{"compound": "4H-SiC", "space_group": "P63mc", "system": "W on Si's site, on the 2a site with 4 C neighbours at a mean 1.88 Å", "method": "hybrid DFT (HSE06)", "remark": "spin-orbit coupling matters here, and is left out; less sure for a partly filled d or f shell; a charge may not be stable; the host's gap may be too narrow", "transition level above valence band (0/-1) [eV]": 3.13, "transition level below conduction band (0/-1) [eV]": 0.01}